Computed values

Crystal & Symmetry & Case & Theory & Remark & Transverse orbital magnetoresistance Δρ/ρ at Bλ = 100 T nm (averaged over three axes) [%] & Transverse orbital magnetoresistance Δρ/ρ at Bλ = 1000 T nm (averaged over three axes) [%] & Orbital Δρ$_∥$/ρ$_0$ averaged over three axes at Bℓ = 100 T·nm [%] & Orbital Δρ$_∥$/ρ$_0$ averaged over three axes at Bℓ = 1000 T·nm [%] \\
\hline
CaZnSn & P63mc & r2SCAN structure & r²SCAN + spin-orbit coupling + Boltzmann transport with a constant mean free path & not checked against measurements & 2.0 & 110 & 0.25 & 6.2 \\
orthorhombic YGe$_3$ & Cmcm & r²SCAN geometry, c < a < b setting & PBEsol + Boltzmann transport with a constant mean free path & not checked against measurements & 3.3 & 64 & 1.7 & 29 \\
tetragonal Zr$_2$Ni$_2$In & P4/mbm & r2SCAN lattice parameters and atomic positions & r²SCAN + Boltzmann transport with a constant mean free path & not checked against measurements & 1.3 & 31 & 0.81 & 20 \\
orthorhombic Cu$_2$SnTe$_3$ & Imm2 & r2SCAN-relaxed structure, a < c < b & r²SCAN + Boltzmann transport with a constant mean free path & not checked against measurements; without dispersion, so weakly bound layers or chains may lie too far apart; its Fermi surface is small, so slight doping could change this greatly; it has a gap, or nearly one, in some functional, so may be no metal & 3.7 & 160 & 0.79 & 10 \\
La2PI2 & P-3m1 & r2SCAN structure & HSE06 + Boltzmann transport with a constant mean free path & not checked against measurements; without dispersion, so weakly bound layers or chains may lie too far apart & 0.51 & 34 & 0.20 & 14 \\
orthorhombic CaPdCd$_2$ & Pnma & r²SCAN geometry, c < a < b setting & PBEsol + Boltzmann transport with a constant mean free path & not checked against measurements & 4.6 & 87 & 2.1 & 36 \\
hexagonal Nb$_5$Ge$_3$ & P6$_3$/mcm & r2SCAN lattice parameters and atomic positions & HSE06 + Boltzmann transport with a constant mean free path & not checked against measurements & 4.5 & 81 & 2.3 & 41 \\
hexagonal LuAgSn & P$\bar{6}$2m & r2SCAN lattice parameters and atomic positions & PBEsol + Boltzmann transport with a constant mean free path & not checked against measurements & 1.5 & 60 & 0.50 & 12 \\
cubic Mg$_3$Ru$_2$ & P4$_1$32 & r2SCAN lattice parameters and atomic positions & r²SCAN + spin-orbit coupling + Boltzmann transport with a constant mean free path & not checked against measurements & 1.4 & 43 & 0.52 & 9.8 \\
Ir4Si5 & P21/m & r2SCAN structure, axes b < a < c & PBEsol + Boltzmann transport with a constant mean free path & not checked against measurements & 1.2 & 33 & 0.40 & 10 \\
SrAu5 & P6/mmm & r2SCAN structure & LAK + Boltzmann transport with a constant mean free path & not checked against measurements & 3.8 & 65 & 2.0 & 28 \\
tetragonal Hf$_2$In$_5$ & P4/mbm & r2SCAN lattice parameters and atomic positions & r²SCAN + Boltzmann transport with a constant mean free path & not checked against measurements & 4.0 & 86 & 2.7 & 42 \\
orthorhombic Lu$_6$Ni$_2$Ga & Immm & relaxed using the r2SCAN functional, a the shortest axis and c the longest & r²SCAN + spin-orbit coupling + Boltzmann transport with a constant mean free path & not checked against measurements & 3.7 & 97 & 1.7 & 32 \\
orthorhombic ScRhSi & Pnma & geometry optimized at the r²SCAN level, axis convention b < a < c & HSE06 + Boltzmann transport with a constant mean free path & not checked against measurements & 0.57 & 31 & 0.18 & 7.0 \\
hexagonal Zr$_5$Sn$_3$N & P6$_3$/mcm & r2SCAN lattice parameters and atomic positions & r²SCAN + spin-orbit coupling + Boltzmann transport with a constant mean free path & not checked against measurements & 4.3 & 110 & 1.6 & 22 \\
orthorhombic Nb$_5$Ga$_{13}$ & Cmmm & r²SCAN geometry, c < a < b setting & r²SCAN + spin-orbit coupling + Boltzmann transport with a constant mean free path & not checked against measurements & 3.1 & 91 & 0.93 & 16 \\
YNiP & P63/mmc & r2SCAN structure & r²SCAN + Boltzmann transport with a constant mean free path & not checked against measurements & 0.34 & 13 & 0.11 & 4.0 \\
tetragonal HfGeTe & P4/nmm & r2SCAN lattice parameters and atomic positions & HSE06 + Boltzmann transport with a constant mean free path & not checked against measurements & 3.6 & 110 & 3.1 & 57 \\
orthorhombic TaNiGe & Pnma & geometry optimized at the r²SCAN level, axis convention b < a < c & LAK + Boltzmann transport with a constant mean free path & not checked against measurements & 1.5 & 36 & 0.87 & 20 \\
tetragonal TaMo$_2$B$_2$ & P4/mbm & r2SCAN lattice parameters and atomic positions & PBEsol + Boltzmann transport with a constant mean free path & not checked against measurements & 1.8 & 33 & 0.88 & 15 \\
orthorhombic LuNiAl$_4$ & Cmcm & r2SCAN-relaxed structure, a < c < b & HSE06 + Boltzmann transport with a constant mean free path & not checked against measurements & 2.6 & 52 & 1.8 & 27 \\
rutile-type tantalum dioxide & - & r2SCAN lattice parameters and atomic positions & r²SCAN + spin-orbit coupling + Boltzmann transport with a constant mean free path & not checked against measurements; the lattice has imaginary phonons at 295 K in one or more functionals & 0.32 & 17 & 0.16 & 7.8 \\
Lu5NiPb3 & P63/mcm & r2SCAN structure & PBEsol + Boltzmann transport with a constant mean free path & not checked against measurements & 6.5 & 140 & 3.9 & 51 \\
hexagonal HfMoP & P$\bar{6}$2m & r2SCAN lattice parameters and atomic positions & LAK + Boltzmann transport with a constant mean free path & not checked against measurements & 2.9 & 71 & 1.9 & 36 \\
LaPt2B2C & I4/mmm & r2SCAN structure & LAK + Boltzmann transport with a constant mean free path & not checked against measurements & 1.6 & 32 & 0.70 & 20 \\
orthorhombic Y$_3$Cu$_4$Ge$_4$ & Immm & relaxed using the r2SCAN functional, a the shortest axis and c the longest & PBEsol + Boltzmann transport with a constant mean free path & not checked against measurements & 1.5 & 39 & 0.56 & 10 \\
orthorhombic BaAu & Pnma & relaxed using the r2SCAN functional, b the shortest axis and a the longest & LAK + Boltzmann transport with a constant mean free path & not checked against measurements & 2.5 & 81 & 1.3 & 27 \\
WC-type niobium mononitride & - & r2SCAN lattice parameters and atomic positions & r²SCAN + spin-orbit coupling + Boltzmann transport with a constant mean free path & not checked against measurements & 1.1 & 84 & 0.048 & 1.2 \\
B11 ZrAg & - & r2SCAN lattice parameters and atomic positions & PBEsol + Boltzmann transport with a constant mean free path & not checked against measurements & 0.39 & 20 & 0.27 & 11 \\
shandite Ni$_3$Pb$_2$S$_2$ & - & r2SCAN lattice parameters and atomic positions & r²SCAN + spin-orbit coupling + Boltzmann transport with a constant mean free path & not checked against measurements & 2.7 & 96 & 0.94 & 20 \\
cubic BiPtSe & P2$_1$3 & r2SCAN lattice parameters and atomic positions & r²SCAN + Boltzmann transport with a constant mean free path & not checked against measurements & 1.4 & 50 & 0.70 & 24 \\
Y5Ge3 & P63/mcm & r2SCAN structure & PBEsol + Boltzmann transport with a constant mean free path & not checked against measurements & 1.9 & 38 & 0.74 & 11 \\